## Y5Pt3 [P63/mcm], r2SCAN structure
r2SCAN + SOC + Boltzmann transport with a constant mean free path results
remark: the same calculation in r2SCAN missed its lab check; the mean Hall coefficient's sign depends on the scattering that is assumed; so anisotropic that a polycrystal's value can lie far from the mean
low-field Hall coefficient R0 for H ∥ a at T = 295 K: 2.16 ×10⁻¹⁰ m³/C
normal Hall coefficient at 295 K in a weak magnetic field parallel to c (negative for n-type conduction): -13.0 ×10⁻¹⁰ m³/C
low-field ordinary Hall constant at 295 K, averaged over field directions (positive if hole-like): -2.89 ×10⁻¹⁰ m³/C

## aqueous InF2(H2O)-OIn(OH)2(H2O) + HF reaction (In–O cleavage, In2O3 cluster model), pathway with the entering group first bound to the metal, at 1 M etchant with 3 more explicit waters
LC-ωPBE-D3(BJ)/SMD//B3LYP-D4 results
remark: this method missed its lab check; the metal has fewer neighbors than in many solids, so may react far more easily than its film; the metal may hold too few waters; ωB97M-V's barriers on metals are below measured ones; forms with a further bridge, which can be much lower, were left out
Gibbs free energy barrier at 25 °C (largest rise from the reactants or any preceding minimum): 48.1 kJ/mol
log10 of the reaction rate per bond in 1/s from the Eyring equation at 25 °C with 1 M etchant: 4.4